tetragonal ordered Al0.5Ga0.5 (space group #123) (under 4 GPa) was studied in LDA, where its lowest optical phonon frequency at Γ (imaginary shown as negative) equals 129.5 cm⁻¹.
Within PET-OMat-S (machine-learned potential), rhombohedral Ag2PtCeMg4 (space group #166) ([11-20] axis strained uniaxially by -1%) is found to have a volume per atom of 22.4 Å³ per atom.